DFT results

- PtRh [P-6m2]: MACE-MPA-0 (machine-learned potential) softest optical mode frequency at q = 0 (negative if unstable) 65.10 cm^-1
- HfN2Zr [Pmmn]: PET-OMAD-S (machine-learned potential) (remark: without LO-TO splitting) highest phonon wavenumber at q = 0 (without LO–TO splitting) 551 cm^-1